Calculated properties

When ordered Mg$_{0.25}$Zn$_{0.75}$O (Cm) is calculated with r²SCAN, the electronic permittivity by r2SCAN is 3.81. When Ga$_{2}$TeSe$_{2}$ (I4$_{1}$md) is calculated with r²SCAN, the electronic permittivity by r2SCAN is 6.44.